Calculated properties

gaseous Si2Br6⁺, doublet, cation of: hexabromodisilane | ωB97X-D3(BJ) | per-atom Br Hirshfeld charge 0.08 e | per-atom Si Hirshfeld charge 0.26 e | Hirshfeld spin on each Br 0.09 | Hirshfeld spin on each Si 0.22
gaseous CF2BrCF2Br⁺, doublet, cation of: 1,2-dibromotetrafluoroethane | ωB97X-D3(BJ) | per-atom Br Hirshfeld charge 0.34 e | per-atom C Hirshfeld charge 0.16 e | per-atom F Hirshfeld charge 0.00 e | Hirshfeld spin on each Br 0.50 | Hirshfeld spin on each C 0.01 | Hirshfeld spin on each F 0.00